According to r2SCAN, an O atom (bonded to 2 In, 1 Ga and 1 Zn; 3.88 Å from the defect) at an O vacancy holding one H (charge +1; as H on metal; the missing O was bonded to 2 In and 1 Ga; nearest metals Ga at 2.0 Å, In at 2.1 Å, In at 2.7 Å, Ga at 3.0 Å and Zn at 3.3 Å) in low-density amorphous structure of InGaZnO₄ at 5.53 grams per cubic centimetre (remark: not checked against measurements; a learned potential made the glass; without the cell's charged background, about 0.2 eV higher per unit of positive charge; with the core hole its sign may differ) has an initial-state O 1s core-level shift (CLS) from the mean O binding energy in the defect-free film of 0.42 eV and a change in the atom's initial-state O 1s binding energy on introducing the defect of -0.01 eV.